Calculated properties

When Na2RbCsSe2 [P4mm] is calculated with PBEsol (remark: without LO-TO splitting), the highest optical phonon frequency at Γ is 193 cm^-1.
We ran r²SCAN on Ag3Ti2Hf [P4/mmm] (cell parameters taken from HfTi2Zn3) (remark: without LO-TO splitting) and found that its highest optical phonon frequency at Γ is 243 cm^-1.